Ba2MgB2S6 in #166 by r2SCAN meta-GGA => conduction-band density-of-states effective mass 0.45 m₀, effective density of states in the conduction band at 300 K 7.5e+18 per cm³, energy separation to the next conduction band 1.24 eV, hole mass 0.58 m₀, DOS effective mass m*_DOS (holes) 0.75 m₀, VB effective density of states at 300 K 1.6e+19 per cm³
TaNbPt2Ga2 in Pm by r2SCAN meta-GGA => average Bader charge of Ta 1.63 e, average Bader charge of Nb 1.51 e, average Bader charge of Pt -1.87 e, average Bader charge of Ga 0.30 e